At the r2SCAN+rVV10 level, a freestanding (001)-oriented HfO2 thin film 6 cation layers thick, cut from the ferroelectric orthorhombic Pca2_1 phase (polar axis c, with 2 × (O replaced by 2 F) on each face per 26 Å² cell, faces named by its polarization as cut) (remark: not checked against measurements; the film left that phase as it relaxed, and what it became depends on the search) shows an area-normalized excess energy ΔE/2A (average of both faces, relative to the crystal and free HF and H2O at 0 K) of -1.432 J m⁻², an energy above the monoclinic bulk (space group P21/c), with HF and H2O referenced to the free molecules at 0 K of -345.5 meV per cation and a vacuum level on the side the polarization points toward minus that on the opposite side of 0.00 eV. According to HSE06, Rh3LuC in No. 221 (r2SCAN structure) has a ballistic conductance per unit area across the (001) plane of 0.0762 ×10¹⁵ S/m², a ballistic conductance per unit area across the (110) plane of 0.0670 ×10¹⁵ S/m² and a ballistic conductance per unit area across the (111) plane of 0.0673 ×10¹⁵ S/m². At the DD-PBE0 level, Cl occupying the oxygen site in underdense a-InGaZnO4 (ρ = 5.24 g cm⁻³) (at an O site originally bonded to Ga at 1.82 Å, Ga at 1.89 Å, Zn at 2.03 Å) (remark: a learned potential made the glass; not checked against measurements; one site in one model) shows a charge-state transition level (+1/-1) under the CBM of 0.19 eV. According to PBE0-D3(BJ) on r2SCAN+rVV10 geometries, the reaction Si-O + HBr → Si-Br + H-O of one molecule with one Si-O bond in organosilicate glass (SiCOH) with 25% of its bridges as Si-CH2-Si (Si32C16O48H32 model) (at one 1.6 Å bond picked as typical, with the attacked Si bonded to 4 O, and the leaving O to 2 Si at an angle of 158° to the bond) (remark: the glass is a bond-switching model; the attacked bond doesn't fully break) has a calculated Γ-point band gap of the cell at the transition state of 5.18 eV and a calculated Eg (supercell, Γ, product state) of 6.43 eV. According to r2SCAN-D4/SMD//B3LYP-D4, the aqueous-phase oxidation of GeH(SiH3)2-SiH3 (a cluster representing SiGe) at the Ge-Si bond by the HO2⁻ ion (3 further explicit waters, etchant at 1 mol/L, multistep oxidation) (remark: this method missed its lab check) has a G(reactant complex) − G(separated reactants) at 25 °C of 26.1 kJ mol⁻¹, a free energy of the Si–O bond-forming transition state TS1 relative to the isolated reactants at 25 °C of 35.5 kJ mol⁻¹, a relative Gibbs free energy of Int1 (bond unbroken, 25 °C, separated reactants = 0) of 8.2 kJ mol⁻¹, a free energy of INT2 (bond broken, no replacement group bound) with respect to the isolated reactants at 25 °C of 9.8 kJ mol⁻¹, a Gibbs energy of the third transition state relative to the separated reactants (Ge-O forms and O-O breaks, 25 °C) of 22.1 kJ/mol and a relative free energy of the product complex (PC) at 25 °C, with the sum of the isolated reactants set to zero of -400.0 kJ mol⁻¹. According to transition-state theory on PBE0-D3(BJ), the gas-phase reaction PH2(vinyl) → PH3 + C2H2 (remark: not checked against measurements) has a log10 k_uni (s⁻¹) in the high-pressure limit at 200 °C of -21.6, a log10 k_uni (s⁻¹) in the high-pressure limit at 300 °C of -15.5 and a log10 k_uni (s⁻¹) in the high-pressure limit at 400 °C of -11.2. According to B2GP-PLYP-D3(BJ)//ωB97X-D3(BJ), the N⁺ + Ge + 2e⁻ channel in the electron ionization of gas-phase GeN (parent molecule: germanium mononitride) (remark: not checked against measurements; spin-contaminated; an atom's spin-orbit lowering may be too small) has a minimum energy thermochemically required for the reaction at 0 K of 17.82 eV. At the r2SCAN ΔSCF on r2SCAN+rVV10 geometries level, an N atom (in C6H18N3Sn; bonded to 2 C and Sn; accepting an H bond from O; one of 2 alike) of the adsorbed product of the step O-H* + Sn(NMe2)4 → O-Sn(NMe2)3* + HNMe2 on α-cristobalite SiO2(101) with 4.9 single silanols per nm² (coverage 0.61 per nm²) (remark: its lab check passed, but had no case like this; the product may have lower forms) shows a N 1s binding energy (referenced to the vacuum level of the adsorbate-free surface, calibrated to one measured line) of 404.69 eV. At the HSE06 level, a silicon monovacancy in zircon (ZrSiO4) (charge -1, spin 1/2, about C1 symmetry, nucleus: O with 1 Si at 1.63 Å and 2 Zr at 2.17 to 2.23 Å, 2.67 Å from the atom with the most spin) (remark: the state is in doubt) shows an integrated p spin density inside the atomic PAW sphere of 0.014 electrons. According to r2SCAN+rVV10, zinc blende AlN with Ca on 25% of the cation sites and Hf on 25% of the cation sites (stress-free, one quasi-random Al24Ca12Hf12N48 cell) has a V/N_cation of 26.23 Å^3. At the PW6B95-D3(BJ)//ωB97X-D3(BJ) level, the gas-phase ligand-exchange reaction MoCl4 + Si2H6 → MoHCl3 + SiH3SiH2Cl (remark: not checked against measurements) shows an enthalpy change of the reaction at 298 K of 24.5 kJ mol⁻¹. According to RPBE//rev-vdW-DF2, the reaction CH4* → CH3* + H* on Si-terminated C54-TiSi2(111) has an activation energy from the adsorbed reactant of 1.71 eV and a transition-state level on the energy profile, with the gas-phase reactant as zero of 1.77 eV. At the r2SCAN+rVV10//rev-vdW-DF2 level, the conversion of RhCl3* + Al* to RhCl2* + AlCl* over RhAl(110) with a mixed Al–Rh termination (remark: the same calculation in rev-vdW-DF2 missed its lab check; a lower minimum lies just before the saddle; no saddle was found on the path; the top lies below the separated reactants or products) shows a forward barrier on the proposed reaction coordinate, measured from the reactants adsorbed apart from each other of -0.41 eV. At the r2SCAN+rVV10 level, the reaction O-H* + Ru(tmm)(CO)3 → O-Ru(CO)3(tmm·H)* (Ru(tmm)(CO)3 = tricarbonyl(trimethylenemethane)ruthenium) at a full inhibitor layer of 3-hexyne (bound by hexyne + H* → C6H11*; 2.8 per nm²), less one molecule per cell, on Cu native-oxide surrogate, Cu2O(100) with 5.6 bridging OH per square nanometer (1.43 nm² cell) (remark: not checked against measurements) shows an energy of the transition state with respect to the separated reactants of 0.66 eV, an activation barrier from the adsorbed state of 1.49 eV, a shift of the transition-state energy by the inhibitor, inhibited less uninhibited surface, each at its best site of 0.47 eV and an energy change of reaction from isolated reactants to adsorbed products of -0.04 eV. At the r2SCAN on PBEsol geometries level, P on Ir's site at the 1/2⟨110⟩ 60° dislocation in Ir in No. 225 (Burgers vector 1/2⟨110⟩, line along ⟨110⟩, glide plane (111), one defect per 8.1 Å of line) (remark: this method missed its lab check in other metals) shows a dislocation binding energy Eb (Eb > 0 means attraction) of 1.62 eV. According to optB88-vdW//rev-vdW-DF2, the reaction SiBr* + H* → HBr* + Si* on Mo(321) (remark: the same calculation in rev-vdW-DF2 missed its lab check; probably too high; only an estimate, as no saddle converged) has a ΔE‡ from the separately adsorbed reactants of 2.02 eV. According to CCSD(T)//ωB97X-D3(BJ), the electron-impact fragmentation of GaBr2I gas into the cation GaBr2⁺ and the atomic anion I⁻ (remark: not checked against measurements) has a minimum energy thermochemically required for the reaction at 0 K of 7.70 eV. According to r2SCAN+rVV10, the tetragonal P42/nmc phase of HfO2 with Y (12.5% of cation sites) and Ce (6.25% of cation sites), charge-balanced by vacancies on 3.12% of the O sublattice (stress-free, one quasi-random Hf26Y4Ce2O62 cell) (remark: this method missed its lab check; the tetragonal cell is distorted, and is tetragonal only on average; linear only in small fields; functionals disagree widely) has an average clamped static dielectric constant of 41.3, a lowest principal static dielectric constant at constant strain of 22.2, an intermediate principal static dielectric constant (strain-clamped) of 35.6 and a highest principal static relative permittivity at constant strain of 66.2. According to ωB97M-V//ωB97X-D3(BJ), the gas-phase dissociative ionization e⁻ + CoCl(CO)3 → Co(CO)3⁺ + Cl + 2 e⁻ (remark: not checked against measurements; a ground state's spin is unsure) has a minimum energy thermochemically required for the reaction at 0 K of 10.49 eV. According to optB88-vdW//rev-vdW-DF2, AlH3(N(CH3)3) adsorbed on Al-terminated RuAl(100) precovered with 14.9 Al per nm² (1.07 nm² cell) (remark: the same calculation in rev-vdW-DF2 missed its lab check on clean surfaces; a bond is so stretched that an adsorbate may be little more than its pieces; an adsorbed state may be short-lived; the layer is metastable) has an adsorption energy ΔE_ads (exothermic negative) of -1.10 eV and an adsorption energy penalty vs. the clean surface (positive = weaker binding) of 0.98 eV. At the r2SCAN level, an In atom (bonded to 6 O; 3.88 Å from the defect) at an O vacancy holding two H (charge 0; as two H on metals; the missing O was bonded to 1 In and 2 Ga; nearest metals Ga at 1.8 Å, In at 2.1 Å, Ga at 2.9 Å, Ga at 3.0 Å and Ga at 3.3 Å) in amorphous In-Ga mixed oxide with a molar In-to-Ga ratio of 1:1 (remark: such values missed their lab check, which had only other elements; a learned potential made the glass; includes a lasting rearrangement of the glass) shows a QCC C_Q for In-115 of -240 MHz and an electric field gradient asymmetry parameter of 0.29. At the a mean-field microkinetic model on optB88-vdW//rev-vdW-DF2 (worse than guessing on published processes) level, thermal ALD of Al3Ti on Al-terminated Al3Ti(110) from Ti(CH3)2Cp2, then Al(N(CH3)2)3, then H2 (doses: 10 Pa for 2 s then 100 Pa for 10 s then 100 Pa for 10 s, with 5 s purges) (remark: this model missed its lab check; the model has no sink for the precursor's carbon, so any that stays limits growth; saturation is unsure, as dense layers rebuild the surface; no growth of Al3Ti, with solid AlN favoured; that may be false, as this functional puts deposition too far uphill) shows a net growth per cycle (GPC) of Al at 200 °C of 0.00 atoms/nm² and a net growth per cycle (GPC) of Ti at 200 °C of 0.00 atoms/nm². According to RPA@PBEsol on r2SCAN+rVV10 geometries, a bilayer of H-WSTe (S-W-Te from the bottom) on MoSe2 in AbA CbC stacking (sites lettered from the bottom, anions in capitals, strained to a common lattice) (remark: not checked against measurements; sensitive to the layer spacing, which this method didn't relax) has an E − E(AbA BaB) of 11.49 meV per unit cell. At the scalar-relativistic Hartree-Fock level, the sodium–gold neutral-atom pair in isolation (lowest electronic state found, head-on collision, by centre-of-mass energy) (remark: not checked against measurements) shows a r_min at 1 eV of 1.990 angstrom, a r_min at 3 eV of 1.821 angstrom, a r_min at 10 eV of 1.564 angstrom, a r_min at 30 eV of 1.300 angstrom, a r_min at 100 eV of 1.017 angstrom and a r_min at 300 eV of 0.772 angstrom. At the r2SCAN+rVV10 level, perovskite-phase SrTiO3 with Ba occupying 1 of the Sr sites in 4 formula units ((110) film clamped to the lattice of SrRuO3, space group Pm) (remark: not checked against measurements; functionals give different space groups; for one orientation of the dopants) shows a strain-induced energy change ΔE from the zero-stress state of 1.2 meV per formula unit, an average biaxial stress (+ tensile, − compressive) of -1.1 GPa and an epitaxial strain (biaxial, positive if tensile) of -0.37 %. At the r2SCAN level, an O atom (bonded to 2 In and 2 Zn; 3.30 Å from the defect) (the lower in coupling of 2 such) at interstitial H (charge -1; as a hydroxyl; nearest metals In at 2.3 Å, In at 2.7 Å, Zn at 2.8 Å, In at 2.8 Å and Zn at 3.0 Å) in amorphous In-Zn mixed oxide with a molar In-to-Zn ratio of 1:1 (remark: such values missed their lab check; a learned potential made the glass; it may ionize in a larger cell; metals trap two of the electrons, and in HSE06 such forms are almost never as stable as charge +1; includes a lasting rearrangement of the glass) shows a ¹⁷O quadrupolar coupling constant C_Q of -1.62 MHz and an electric field gradient asymmetry parameter of 0.74. At the r2SCAN level, N on O's site in amorphous In-Ga-Zn oxide (In:Ga:Zn = 10:1:1) (at an O site originally bonded to In at 2.11 Å, In at 2.18 Å, In at 2.20 Å, In at 2.44 Å, Fermi level at the conduction band minimum, against ½N2 and ½O2) (remark: a learned potential made the glass; not checked against measurements, and a related check on crystals missed; a single hole may be bound too weakly; one site in one model) shows an E^f (q = 0) of 4.69 eV. According to RPBE on r2SCAN geometries, interstitial Rh in amorphous WN (relaxed from the largest voids, mean over sites) (remark: the same calculation in r2SCAN missed its lab check; a learned potential made the glass; the glass settled further at some sites; single hops understate the barrier to diffusion) has a migration barrier of the lowest-energy single hop, relative to its starting site of 1.30 eV and a solution energy at the transition state of the lowest-barrier hop (bulk Rh reference) of 2.10 eV. According to HSE06 on r2SCAN geometries, an In atom (bonded to 5 O; 3.82 Å from the defect) at an O vacancy (charge +2; the missing O was bonded to 2 In and 2 Zn; nearest metals In at 2.1 Å, Zn at 2.6 Å, Zn at 2.6 Å, In at 2.7 Å and Zn at 3.2 Å) in amorphous In-Zn mixed oxide with a molar In-to-Zn ratio of 1:3 (remark: such values missed their lab check, which had only other elements; a learned potential made the glass; includes a lasting rearrangement of the glass) has a QCC C_Q for In-115 of 276 MHz. At the HISS level, Pt on Si's site in 4H-SiC in P63mc (on the hexagonal site of Si, net spin 0 μB at charge +2 and 1 μB at charge +1) (remark: such values missed their lab check) shows an emission FWHM at 0 K for electron capture in charge state +2 of 0.37 eV. At the HISS level, V_O with added S near the a-SiO2/a-InGaZnO4 interface (0.8 Å into the amorphous InGaZnO4 from interface 1) (remark: one site in one model; a lower structure may be missing; includes a wider rearrangement of the stack; an unsure charge correction; not checked against measurements) shows a passivation reaction energy (negative if exothermic) exchanging atoms with orthorhombic S8 (Fermi level at mid-gap of amorphous InGaZnO4) of -0.15 eV and an energy of the passivation reaction with H2S that releases H2 (negative = exothermic), EF at midgap of amorphous InGaZnO4 of 0.35 eV. According to transition-state theory on r2SCAN+rVV10, (cyclopentadienyl)tris(dimethylamido)hafnium adsorbed on a full inhibitor layer of acetylacetone (enol) (bound by Hacac → C5H7O2* + ½ H2; 2.7 per nm²), less one molecule per cell, on bare W(110) (1.48 nm² cell) (remark: not checked against measurements; with estimated vibrations) has an Arrhenius Ea for molecular desorption at 250 °C of 2.29 eV, a log10 of the attempt frequency for molecular desorption in s⁻¹ at 250 °C of 24.0, a 150 °C rate constant for desorption as the intact molecule, as log10(k/s⁻¹) of -3.3, a 250 °C rate constant for desorption as the intact molecule, as log10(k/s⁻¹) of 1.9 and a 350 °C rate constant for desorption as the intact molecule, as log10(k/s⁻¹) of 5.4.